When C* on hcp Ru(10-11), one adsorbate per cell (terminated with the top layer 0.34 Å above the second layer, surface cell area 105 Å²) is calculated with r²SCAN, the mean interatomic distance of bonded Ru–C pairs linking added atoms and substrate is 2.10 angstrom. We ran r²SCAN on hcp ruthenium (10-10) surface beneath a thin melt-quenched layer of SiOCH (overlayer of 63 atoms/nm², averaged over 2 samples, substrate cut with a first interlayer spacing of 0.78 Å, surface cell area 92 Å²) (remark: a learned potential made the layer) and found that its mean interatomic distance of bonded Ru–C pairs linking added atoms and substrate is 2.12 angstrom, its mean interatomic distance of bonded Ru–H pairs linking added atoms and substrate is 1.85 angstrom and its mean interatomic distance of bonded Ru–O pairs linking added atoms and substrate is 2.28 angstrom.